First-principles data

Compound & Symmetry & System & Theory & Remark & Result \\
\hline
gas-phase dissociative ionization e⁻ + B(NHMe)3 → B(NHMe)2 + NHMe⁺ (rearranged) + 2 e⁻ & - & - & PBE0-D3(BJ)//ωB97X-D3(BJ) & not checked against measurements & minimum energy thermochemically required for the reaction at 0 K 10.97 eV \\
gaseous RuO(OH)2⁻ & - & doublet, anion of: dihydroxooxoruthenium & ωB97X-D3(BJ) & - & Ru Hirshfeld charge 0.21 e; Hirshfeld net atomic charge of the lone O substituent at the central Ru -0.48 e; Hirshfeld charge per hydroxo ligand -0.36 e; unpaired spin population on ruthenium from Hirshfeld analysis 0.73; integrated spin density on the monoatomic O ligand of the central Ru (Hirshfeld partitioning) 0.24; sum of the O and H Hirshfeld spin populations in each hydroxo ligand 0.01 \\
amorphous-phase Si4O5N2 & - & reaction Si-O + NH3 → Si-NH2 + H-O of one molecule with one Si-O bond, at one 1.61 Å bond picked as typical, with the attacked Si bonded to 3 O and 1 N, and the leaving O to 2 Si at an angle of 131° to the bond, in the product & r²SCAN+rVV10 & a learned potential made the glass; the attacked bond doesn't fully break & net Bader charge of the silicon atom under attack 3.20 e; Bader charge q(O) of the leaving atom -1.48 e; AIM charge on the nitrogen atom from the reactant molecule -1.62 e; q_Bader(transferred H) 0.66 e \\
α-Al2O3 & R-3c & S on O's site, net spin 1 μB at charge +3 and 0 μB at charge +2, in a metastable form at charge +3 & HSE06 & one charge is never the lowest (negative U); such barriers missed their lab check, and real ones can be far lower & classical hole capture barrier at charge +2 from the configuration coordinate diagram 0.17 eV; Marcus hole-capture barrier, q = +2 0.19 eV \\
Sb + Cs system (two neutral atoms in free space) & - & lowest electronic state found, spin-unrestricted & scalar-relativistic r²SCAN & - & total spin squared ⟨S²⟩ at an interatomic distance of 0.8 Å 6.01; total spin squared ⟨S²⟩ at an interatomic distance of 0.9 Å 1.60; total spin squared ⟨S²⟩ at an interatomic distance of 1 Å 0.00; total spin squared ⟨S²⟩ at an interatomic distance of 1.1 Å 0.00; total spin squared ⟨S²⟩ at an interatomic distance of 1.2 Å 0.00; total spin squared ⟨S²⟩ at an interatomic distance of 1.3 Å 0.00 \\
PF3-covered Ni/Si-terminated NiSi(010) (b < a < c setting) & - & 1.16 nm² cell & RPBE//rev-vdW-DF2 & not checked against measurements; the surface itself rearranges; at best metastable in rev-vdW-DF2; a forced packing, past saturation & average binding energy per adsorbate at 6.9 per nm², with negative meaning bound 0.62 eV \\
an isolated pair of neutral Ag and Cs atoms & - & lowest electronic state found, relative to the separate atoms & scalar-relativistic Hartree-Fock & not checked against measurements & interaction energy at a separation of 2.4 Å 1.793 eV; interaction energy at a separation of 2.6 Å 0.873 eV \\
zircon-type hafnium orthosilicate & - & Sb substituting for Hf (Sb_Hf), charge +1 & r2SCAN & - & 4-atom average of the O net atomic charge (Bader) at 2.0 Å from the defect center -1.44 e; 4-atom average of the O net atomic charge (Bader) at 2.2 Å from the defect center -1.46 e; 2-atom average of the Si net atomic charge (Bader) at 3.0 Å from the defect center 3.18 e; 4-atom average of the Si net atomic charge (Bader) at 3.6 Å from the defect center 3.19 e; Bader charge of one Hf atom 3.6 Å from the defect center 2.74 e \\
ZrN (zirconium mononitride) & Fm-3m & solute Li atoms, rich limits set by the pure elements or spontaneous vacancies, ignoring other compounds & PBEsol on r²SCAN geometries & the same calculation in r2SCAN missed its lab check & Zr-rich equilibrium activation enthalpy of diffusion via V_Zr, with its most stable site as the zero of energy 6.46 eV; N-rich equilibrium activation enthalpy of diffusion via V_Zr, with its most stable site as the zero of energy 3.49 eV \\
m-HfO2(010) with TiN(001) top and bottom electrodes and 3.7 additional O atoms per nm² & - & added Si atom (bonded to 1 O at 1.67 Å and 3 N at 1.76 to 1.84 Å; 0.4 Å outside the electrode's outer plane) at Si on Ti's site (0.4 Å outside the electrode's outer plane) in a stack & LAK ΔSCF on r²SCAN geometries & atoms' shifts narrowly missed their lab check; one small model of the interface; the oxide's binding energies are probably too high & XPS binding energy of Si 2p with respect to the Fermi level, calibrated to a single experimental line 101.76 eV \\
Ge–O bond cleavage in Ge(OH)3-OSiH3 (a cluster model of SiGe oxide) by HCl in aqueous solution & - & 3 further explicit waters, etchant at 1 mol/L, its parts already together, associative path & LC-ωPBE-D3(BJ)/SMD//B3LYP-D4 & this method missed its lab check; the change with temperature is unreliable & log10 of the Eyring rate constant per bond (s⁻¹) at 80 °C and 1 M preassociated etchant 5.8 \\
Ni2Si (dinickel silicide) & Pnma & (011) slab, outer planes as cut: Si2/Ni2/Ni2/Ni2 at depths of 0.0/0.2/1.0/1.4 Å, axes: 5.0 × 3.7 × 7.0 Å & RPBE//rev-vdW-DF2 & not checked against measurements & surface energy per unit area 1.87 J m-2 \\
non-crystalline In–Ga–Zn oxide with [In]:[Ga]:[Zn] = 1:1:2 & - & O atom (bonded to 1 In and 2 Ga; 2.96 Å from the defect) at interstitial H (charge -1; as a hydroxyl; nearest metals Zn at 2.4 Å, Zn at 2.5 Å, Zn at 2.6 Å, In at 2.8 Å and Zn at 3.1 Å) & LAK on r²SCAN geometries & such values missed their lab check; a learned potential made the glass; it may ionize in a larger cell; metals trap two of the electrons, and in HSE06 such forms are almost never as stable as charge +1 & nuclear quadrupole coupling constant C_Q of ¹⁷O 5.09 MHz \\
HfZrO4 (hafnium zirconate) & Pc & vacancy–C complex (V_O–C_O), polar orthorhombic phase, Hf and Zr in alternate (001) planes, charge +1, spin 1/2, on the O site with 2 Hf and 2 Zr at a mean 2.19 Å and the O site with 2 Hf and 2 Zr at a mean 2.19 Å, about C1 symmetry, nucleus: O with 2 Hf at 2.03 to 2.21 Å and 1 Zr at 2.11 Å, 2.53 Å from the atom with the most spin & DD-PBE0 on HSE06 geometries & this charge is never the stable one & ¹⁷O A_iso -37.2 MHz; axial component of the ¹⁷O hyperfine tensor, (A∥ − A_iso)/2 -12.0 MHz; ¹⁷O NQCC 1.87 MHz; integrated spin magnetization in the atom's Voronoi volume 0.077 electrons \\
(0001) surface of ruthenium carrying 1.0 Cl per nm² on the terrace & - & etch step *RuOCl + *Cl → RuOCl2(g) (the Ru is an adatom, and takes Cl from the terrace), 1.01 nm² cell & r²SCAN+rVV10 & not checked against measurements; a higher saddle may lie on the way & activation energy 1.47 eV; reverse activation energy from the adsorbed products 0.55 eV \\
gaseous IrCp(C2H4) & - & name: (cyclopentadienyl)(ethylene)iridium & ωB97X-D3(BJ) & - & zero point energy (ZPE) 3.764 eV \\